{"formula": "Zn8CdSe9", "sg": "Cm", "case": "middle pair", "xc": "HSEsol", "theoretical maximum bandgap in the neighbourhood of the Fermi energy [eV]": 2.062, "theoretical HOMO-LUMO gap [eV]": 2.062}
{"formula": "α-SnS", "sg": "Pnma", "case": "C substituting for S, 1 in 16", "xc": "DFT-LDA", "theoretical maximum bandgap in the neighbourhood of the Fermi energy [eV]": 0.696, "theoretical HOMO-LUMO gap [eV]": 0.000, "observed": "undoped SnS (Pnma): band gap 1.08 eV (300 K, optical absorption)"}
{"formula": "CaV2O5", "sg": "P21/m", "case": "Co substituting for Ca, 1 in 4", "xc": "HSE", "theoretical maximum bandgap in the neighbourhood of the Fermi energy [eV]": 2.813, "theoretical HOMO-LUMO gap [eV]": 2.813, "total spin moment per cell [Bohr magnetons]": 3, "largest on-site spin moment [Bohr magnetons]": 2.676}
{"formula": "CaPS3", "case": "neutral calcium vacancy in a sheet, 40-atom simulation cell", "xc": "HISS", "theoretical maximum bandgap in the neighbourhood of the Fermi energy [eV]": 3.699, "total spin moment per cell [Bohr magnetons]": 2, "largest on-site spin moment [Bohr magnetons]": 0.290}
{"formula": "lithium lanthanum iron oxide LiLa2FeO6", "sg": "R-3", "case": "yttrium dopant on a lanthanum site, 1 out of 8", "xc": "HSE", "remark": "not the ground state", "theoretical maximum bandgap in the neighbourhood of the Fermi energy [eV]": 2.654, "theoretical HOMO-LUMO gap [eV]": 2.654, "total spin moment per cell [Bohr magnetons]": 12, "largest on-site spin moment [Bohr magnetons]": 2.709}
{"formula": "barium hafnium oxide Ba3Hf2O7", "sg": "I4/mmm", "case": "vanadium dopant on a hafnium site, 1 out of 4", "xc": "WC", "theoretical maximum bandgap in the neighbourhood of the Fermi energy [eV]": 1.341, "theoretical HOMO-LUMO gap [eV]": 0.094}
{"formula": "HgZn2S2Se", "sg": "P3m1", "case": "lithium dopant on a mercury site, 1 out of 4", "xc": "SCAN+rVV10", "theoretical maximum bandgap in the neighbourhood of the Fermi energy [eV]": 1.376, "theoretical HOMO-LUMO gap [eV]": 0.000}
{"formula": "Ca2PbBr6", "case": "neutral Pb-on-Ca antisite in a sheet, 27-atom cell", "xc": "HSE", "theoretical maximum bandgap in the neighbourhood of the Fermi energy [eV]": 4.354, "theoretical HOMO-LUMO gap [eV]": 4.354}
{"formula": "Ba2SrB2O6", "sg": "R-3m", "case": "yttrium dopant on a strontium site, 1 out of 4", "xc": "GGA-PBEsol", "theoretical maximum bandgap in the neighbourhood of the Fermi energy [eV]": 3.471, "theoretical HOMO-LUMO gap [eV]": 0.000}
{"formula": "CaHfSiO5", "sg": "C2/c", "xc": "mBJ", "theoretical maximum bandgap in the neighbourhood of the Fermi energy [eV]": 6.694, "theoretical HOMO-LUMO gap [eV]": 6.694}
{"formula": "molybdenum fluoride MoF5", "sg": "C2/c", "xc": "r²SCAN", "theoretical maximum bandgap in the neighbourhood of the Fermi energy [eV]": 3.165, "theoretical HOMO-LUMO gap [eV]": 0.349}
{"formula": "B6P5As", "sg": "Cm", "case": "selenium dopant on a phosphorus site (site 2 of 5), 1 out of 10", "xc": "HSE", "theoretical maximum bandgap in the neighbourhood of the Fermi energy [eV]": 1.522, "theoretical HOMO-LUMO gap [eV]": 0.000}
{"formula": "Ge3Si2", "sg": "C2/c", "case": "neutral Ge-on-Si antisite (next to 4 Ge), 50-atom cell", "xc": "DFT-LDA", "theoretical maximum bandgap in the neighbourhood of the Fermi energy [eV]": 0.428, "theoretical HOMO-LUMO gap [eV]": 0.428, "observed": "Si0.4Ge0.6 (alloy, amorphous): optical gap 1.41 eV (film, hydrogenated alloy)"}
{"formula": "B4 MgSe", "case": "iridium dopant on a magnesium site, 1 out of 36", "xc": "HSE", "theoretical maximum bandgap in the neighbourhood of the Fermi energy [eV]": 2.176, "theoretical HOMO-LUMO gap [eV]": 2.176, "total spin moment per cell [Bohr magnetons]": 3, "largest on-site spin moment [Bohr magnetons]": 1.923, "observed": "undoped MgSe (zinc blende, F-43m): band gap 4.05 eV (300 K)"}
{"formula": "paraguanajuatite (Bi2Se3)", "xc": "HSE06+D3(BJ)", "theoretical maximum bandgap in the neighbourhood of the Fermi energy [eV]": 0.837, "theoretical HOMO-LUMO gap [eV]": 0.837, "observed": "band gap 0.27 eV (tetradymite, 298 K)"}
{"formula": "CuHfNS", "sg": "R-3m", "xc": "AM05", "theoretical maximum bandgap in the neighbourhood of the Fermi energy [eV]": 0.879, "theoretical HOMO-LUMO gap [eV]": 0.879}